First-principles data

## Mn⁴⁺-doped Rb2SiF6 at 6 GPa
Our DFT code and PySCF (periodic CASCI) results
²E excitation energy: 1.797 eV
Stokes shift energy of the ⁴T_2 level: 0.405 eV
emission transition energy: 1.797 eV

## Al-doped 4H-SiC (10^20 cm⁻³) grown at 1800 °C with an anion share of 0.8
VASP (PBEsol) results
log₁₀ of the valence-band hole concentration in cm⁻³: 19.40
acceptor depth: 0.160 eV
thermodynamic supersaturation: -0.289 eV

## NaHf4P5 in C2/m, no. 12, (201)-oriented surface
r²SCAN results
specific surface energy: 0.9 J m-2

## Hf2NbMo2C4 in C2/m, no. 12
GGA-PBEsol results
formation energy per atom: -0.6 eV per atom

## Σ5(210) Fe bicrystal with B at the boundary
VASP (PBEsol) results
grain-boundary segregation energy E_seg: -2.73 eV per solute
embrittling potency of the solute: -1.07 eV per solute
E_seg of the least bound solute: -2.73 eV
GB expansion: 0.457 angstrom

## Pd2Pb2Ge in Cm, no. 8
r²SCAN results
mass density: 10.77 g cm⁻³
ΔE vs. competing phases: 29 meV/atom
cohesion energy: 3.83 eV per atom
density of states at the Fermi level: 0.42 per eV per atom

## defect chalcopyrite ZnGa2Se4
G0W0 from r²SCAN results
calculated Eg^G₀W₀: 2.93 eV
measured: band gap = 2.2 eV (defect chalcopyrite, 298 K, approximate)

## W10NiC10 in P3m1, no. 156
r²SCAN results
net spin moment: 0.0 μB per atom

## Si: the Si(001) surface with 1 As, 1 P, 1 Si and 2 H added, structure 3b510c
Our DFT code (PBEsol) results
energy relative to the starting structure: -2.00 eV

## LaCuC in P42/mmc
r²SCAN results
formation energy per atom: -0.1 eV per atom

## HoPdCu4 in Cmmm, no. 65
r²SCAN results
formation energy per atom: -0.3 eV per atom

## La4Sn3Sb8 in C2/m, no. 12
r²SCAN+rVV10 results
formation energy per atom: -0.9 eV per atom

## Y2Pd2Cd in P4/mbm, no. 127
r²SCAN results
formation energy per atom: -0.8 eV per atom

## InOCl in P4/nmm, no. 129
HSE06+D3 results
atomic volume: 15 Å³ per atom

## Sb2S3 in P-3m1, no. 164, (0001)-oriented surface
GGA-PBE results
specific surface energy: 0.0 J m-2

## BaSrPa2Ir4 in P21/m
r²SCAN results
calculated band gap: 0.0 eV

## LuSnSbO6 in P2_1/c, no. 14
HSE results
calculated minimum direct band gap: 3.17 eV

## ReO(PO4) in P4/n
r²SCAN results
formation energy per atom: -1.9 eV per atom

## BaY2Ga6 in P6/mmm, no. 191, (0001)-oriented surface, another cut
GGA-PBE results
specific surface energy: 0.8 J m-2

## CuGaCl4 in P-42c, gap: HSE06, wavelength: 193, thickness: 500
r²SCAN with independent particles and HSE06's gap, at long wavelengths results
long-wavelength refractive index (IPA): 1.40
static birefringence Δn (IPA): 0.003

## half-Heusler LiCdAs in F-43m, no. 216, (110)-oriented surface
r²SCAN+rVV10 results
ionization potential: 4.3 eV

## LaSnTe3 in P4/nmm, no. 129
GGA-PBEsol results
formation energy per atom: -0.9 eV per atom

## as-grown Ge:Ga (Ga concentration 10^19.9 cm⁻³, growth at 600 °C)
VASP (PBEsol with hybrid band edges) results
remark: an upper limit
log₁₀ of the concentration of compensating charges in cm⁻³: 12

## niobium-doped WS2 with a dopant concentration of 10^19.5 cm⁻³, grown at 700 °C and anion share 0.7
VASP (PBEsol) results
log₁₀ of the valence-band hole concentration in cm⁻³: 18.99
log₁₀ of the solubility C_sol in cm⁻³: 20.61
thermodynamic supersaturation: -0.582 eV

## Li2BaPd2 in I4/mmm, no. 139, (110)-oriented surface
r²SCAN results
WF: 2.6 eV

## Ni31Ge6Si6 in P3
r²SCAN results
mass density: 8.50 g cm⁻³
ΔE vs. competing phases: 14 meV/atom
cohesion energy: 4.90 eV per atom
density of states at the Fermi level: 0.61 per eV per atom

## ThTcRuP2 in I-4m2, (001) surface
the study of adsorption in BEEF-vdW (on RPBE's structures) results
Bayesian error estimate σ for the adsorption energy of nitrogen (BEEF-vdW): 0.23 eV

## GaInP2 on In2PAs at +0.9% strain, cation first
GGA-PBEsol results
barrier layer strain (absolute value): 6.69 %

## Rb2TiCl4F2 in C2/m, no. 12
r²SCAN+rVV10 results
atomic volume: 24 Å³ per atom

## NbTc in Pm-3m, no. 221, (111)-oriented surface
GGA-PBE results
specific surface energy: 3.0 J m-2

## WAl12 in Im-3, (100) surface
r²SCAN results
WF: 4.1 eV

## β-V2N in P-31m, no. 162, (11-21)-oriented surface
r²SCAN results
specific surface energy: 2.5 J m-2